Simulation summary

When a near-interfacial V_O center in the SiO₂ (amorphous)/β-Ga₂O₃(-201) stack (6.1 Å into the β-Ga2O3 from interface 1, total charge +1, reaction: H in the O vacancy → the vacancy + H on a nearby anion) is calculated with HISS (remark: one path at one site in one model; not checked against measurements), the forward barrier is 2.00 eV, the reverse barrier is 1.13 eV and the reaction energy (final less initial state) is 0.87 eV.